Simulation summary

## cubic perovskite BaNbO<sub>3</sub>, Re on the Nb site, 1 out of 8
rVV10 results
remark: doubtful: it includes the strain energy of another functional's geometry
ΔE<sub>sub</sub>: 3.51 eV

## 3C-CSi in F-43m, No. 216, Mg on the Si site, 1 out of 27
PBEsol+D3(BJ) results
remark: doubtful: it includes the strain energy of another functional's geometry
ΔE<sub>sub</sub>: 4.51 eV

## tetragonal AsPd<sub>4</sub>Sn<sub>3</sub>Sr<sub>2</sub> in P-4m2, No. 115, Ag on the Pd site (site 3 of 3), 1 out of 16
BEEF-vdW results
remark: doubtful: it includes the strain energy of another functional's geometry
ΔE<sub>sub</sub>: 0.93 eV

## ScCu5 in F-43m, Lu substituting for Sc, 1 in 4
HSE06 results
ΔE<sub>sub</sub>: -0.11 eV

## wolframite-type GaO<sub>4</sub>Ta in P2/c, No. 13, Rh on the Ta site, 1 out of 4
WC results
remark: doubtful: it includes the strain energy of another functional's geometry
ΔE<sub>sub</sub>: 8.97 eV

## orthorhombic Bi<sub>2</sub>O<sub>6</sub>W in Aea2, No. 41, Ti on the W site, 1 out of 4
PBEsol results
remark: doubtful: two programs disagree under PBEsol
ΔE<sub>sub</sub>: 1.17 eV

## hexagonal CNTa<sub>2</sub> in P-6m2, No. 187, P on the C site, 1 out of 8
PBEsol results
ΔE<sub>sub</sub>: 0.35 eV

## Cs3LaI6 in P42/m, Cl substituting for I (5-fold site), 1 in 24
SevenNet-l3i5+D3(BJ) (machine-learned potential) results
ΔE<sub>sub</sub>: -0.77 eV

## triclinic Mg<sub>2</sub>Pb<sub>4</sub>S<sub>3</sub>Se<sub>3</sub> in P1, No. 1, As on the S site (site 2 of 3), 1 out of 6
PBEsol results
ΔE<sub>sub</sub>: 1.68 eV

## monoclinic Al<sub>2</sub>CFe<sub>2</sub>La<sub>2</sub> in C2/m, No. 12, Lu on the La site, 1 out of 8
AM05 results
remark: doubtful: it includes the strain energy of another functional's geometry
ΔE<sub>sub</sub>: -0.14 eV

## Cr3Si-type AlNb<sub>3</sub>, Rh on the Nb site, 1 out of 24
HSE06 results
ΔE<sub>sub</sub>: -1.78 eV

## monoclinic Al<sub>3</sub>As<sub>5</sub>In<sub>3</sub>P in Pm, No. 6, Si on the As site (site 3 of 5), 1 out of 10
LDA results
remark: doubtful: it includes the strain energy of another functional's geometry
ΔE<sub>sub</sub>: 1.48 eV